Computed values

With DFT-PBEsol, we obtain for wurtzite GaN with Li on 2.08% of the cation sites and Si on 4.17% of the cation sites (stress-free, one quasi-random Ga45Si2LiN48 cell, lowest unconstrained path found for polarization reversal in 48 formula units) (remark: not checked against measurements) a switching barrier of 106.2 meV per formula unit. With r2SCAN+rVV10, we obtain for polar orthorhombic (Pca21) HfO2 with Tb on 6.25% of the cation sites and compensating vacancies on 1.56% of the O sites (stress-free, one quasi-random Hf30Tb2O63 cell, lowest unconstrained path found for polarization reversal in 32 formula units) (remark: not checked against measurements) a switching barrier of 49.9 meV per formula unit. With DFT-PBEsol, we obtain for Zn-Hf co-doped wurtzite AlN with 8.33% Zn and 8.33% Hf on the cation sites (uniform switching path through layered-hexagonal, (0001) film, ε_biax = +1%, one quasirandom Al40Zn4Hf4N48 cell) (remark: not checked against measurements) a switching barrier of 258.1 meV per formula unit, an energy of the reversed state relative to the start, with the dopants left in place of 0.4 meV per formula unit and a spontaneous polarization (half the charge switched along c) of 119.1 μC/cm². With r2SCAN+rVV10, we obtain for o-Hf0.5Zr0.5O2 (Pca2₁, polar) with 1.56% of O sites vacant and uncompensated ((001) thin film, in-plane biaxial strain 0%, one Hf16Zr16O63 quasirandom supercell, homogeneous ferroelectric switching along the polar/spacer layer-exchange path) (remark: not checked against measurements) a switching barrier of 63.4 meV per formula unit, an energy of the reversed state relative to the start, with the dopants left in place of 8.3 meV per formula unit and a spontaneous polarization (half the charge switched along c) of 54.3 μC/cm². Calculations on Na-substituted wurtzite ZnO, 4.17% on cation sites, with 2.08% of O sites vacant to compensate (zero stress, single Zn46Na2O47 SQS, homogeneous polarization switching via the nonpolar h-BN-like phase) with HSE06 on r2SCAN+rVV10 geometries (remark: not checked against measurements) yield a switching barrier of 107.7 meV per formula unit. With r2SCAN+rVV10, we obtain for wurtzite-type Zn0.67Mg0.33O containing Sc at 8.33% of cation sites and charge-balancing cation vacancies at 4.17% of cation sites (stress-free, single Zn26Mg16Sc4O48 special quasirandom structure, lowest-barrier path found without constraints for polarization reversal in 48 formula units) (remark: not checked against measurements; its saddle is one of uniform reversal) a switching barrier of 16.8 meV per formula unit. With DFT-PBEsol, we obtain for polar orthorhombic Hf0.5Zr0.5O2 (space group 29) with a cation-site Sn fraction of 6.25% ((001) film, +2% biaxial strain, Hf15Zr15Sn2O64 SQS cell, homogeneous polarization switching via Pbcm with O crossing the cation planes) (remark: not checked against measurements) a switching barrier of 160.3 meV per formula unit, an energy of the reversed state relative to the start, with the dopants left in place of 0.7 meV per formula unit and a spontaneous polarization (half the charge switched along c) of 73.2 μC/cm². Calculations on wurtzite-type AlN containing Si at 6.25% of cation sites and charge-balancing cation vacancies at 2.08% of cation sites ((0001) film, in-plane biaxial strain +1%, a single quasi-random Al44Si3N48 configuration, best (lowest) unconstrained path found for reversing P in 48 f.u.) with DFT-r2SCAN (remark: not checked against measurements) yield a switching barrier of 64.4 meV per formula unit.